First-principles data

Q: What does r²SCAN give for a complex of substitutional C on the P site and substitutional Si on the In site in zinc blende InP (charge 0, C3v symmetry, local vibrational mode: the 4th highest of 6 found about its light atoms) (remark: further local modes may be missing; may lie within the host's longitudinal optical band)?
A: The harmonic vibrational frequency is 361 cm^-1, the harmonic vibrational wavenumber after ¹²C → ¹³C isotopic substitution of the defect's C is 360 cm^-1 and the harmonic frequency with the defect's ²⁸Si replaced by ³⁰Si is 357 cm^-1.

Q: What does GGA-PBEsol give for the band of the O-H stretch of hydrogen-bonded OH bonded to two Zn (one mode per cell) at the reacting site after the step O-SiH2(NEt2)* + H2O → O-SiH2(OH)* + HNEt2 (earlier: SiH2(NEt2)2 binds at O-H and loses NEt2 as HNEt2) on amorphous InGaZnO4 slab bearing 6.9 OH per square nanometer of surface (1.2 nm² cell) (remark: such values missed their lab check in r2SCAN+rVV10; one small patch, and a learned potential made the glass; the product may have lower forms)?
A: The harmonic frequency is 3430 cm^-1.

Q: What does PBEsol ΔSCF on HSE06 geometries give for an N atom (bonded to 1 Si at 1.85 Å and 3 Ga at 1.94 to 2.00 Å; bonded to the added Si; 1.4 Å into the GaN from the interface at the Ga face (0001) of GaN) at a Ga dangling bond (backed by three N) with Si in place of the Ga (charge 0; 0.6 Å into the GaN from the interface at the Ga face (0001) of GaN) in a stack of SiO2 on the polar planes of GaN (remark: atoms' shifts narrowly missed their lab check; one small model of the interface)?
A: The N 1s core-level shift relative to the same atom in the defect-free structure is 0.13 eV, the N 1s binding-energy shift excluding final-state screening, vs. the same atom with no defect is 0.24 eV and the final-state relaxation contribution to the N 1s BE shift vs. the same atom with no defect is -0.11 eV.

Task: estimate the r²SCAN result for decohesion at a (0001) layer of cobalt atoms substituting for ruthenium in Ru (space group P6_3/mmc, hexagonal) (5.26 Co per nm² or 1 per 3 primitive cells of the plane, neutral cell, cut between atomic planes 2.13 Å apart).
Answer: maximum local magnetic moment at a rigid opening of 2.2 Å 2.03 Bohr magnetons and largest local moment μ_max in the unrelaxed, widely separated halves 2.02 Bohr magnetons